First-principles data

crystal  space group  case  expt.  theory  remark  result
TiVFeCo  #216  biaxial ε_∥ = +0.8%, (001) plane  -  r²SCAN  doubtful  density of electronic states g(E) within roughly 0.2 eV on either side of the Fermi level 0.758 states/eV per atom; mean carrier speed at the Fermi energy 2.714 10⁵ m/s; spin polarisation in the vicinity of the Fermi level 58.68 %; maximum local spin moment 1.682 μB; ΔE vs. the undeformed cell 1.411 meV atom⁻¹; ⟨σ_∥⟩ (tension positive) 2.346 GPa
MgLu2SiSe6  #148  -  -  r²SCANh  -  computed E_g (direct) 1.520 eV
Nb2O5  #51  -  Nb2O5 (B, C2/c): refractive index = 2.64 (at 632.8 nm)  HSE06+BSE  -  BSE refractive index at 589 nm 2.663
Fe6InSb  #123  -  -  HSE  -  density of electronic states g(E) within roughly 0.2 eV on either side of the Fermi level 0.334 states/eV per atom; spin polarisation in the vicinity of the Fermi level -30.87 %; maximum local spin moment 3.097 μB